Within r2SCAN+rVV10, SiO₂(110) [I4̄2d] with a tetragonal Ca₄As₂O(001) overlayer is found to have a shortest nearest-neighbor distance across the interface of 2.05 Å.